CaPd7Bi2 [I4/mmm] was studied in r2SCAN, where its resistivity × MFP, worst axis equals 24.5 ×10⁻¹⁶ Ω m².
CuAu9In2 [P4/mmm] was studied in r2SCAN, where its resistivity × MFP, worst axis equals 10.7 ×10⁻¹⁶ Ω m².
Ag5Au4Zn [P-1] was studied in r2SCAN, where its resistivity × MFP, worst axis equals 12.2 ×10⁻¹⁶ Ω m².
SrPd4AlSn2 [R-3m] was studied in r2SCAN, where its resistivity × MFP, worst axis equals 22.7 ×10⁻¹⁶ Ω m².
Within r²SCAN+rVV10, Ti2CBi [Pmmn] is found to have a resistivity × MFP, worst axis of 92.2 ×10⁻¹⁶ Ω m².
Within r2SCAN, Ti3Se [I-4] is found to have a resistivity × MFP, worst axis of 44.7 ×10⁻¹⁶ Ω m².
TaVB [Pnma] was studied in r2SCAN, where its resistivity × MFP, worst axis equals 21.0 ×10⁻¹⁶ Ω m².
Within r2SCAN, CoRuIr6 [P4/mmm] is found to have a resistivity × MFP, worst axis of 9.39 ×10⁻¹⁶ Ω m².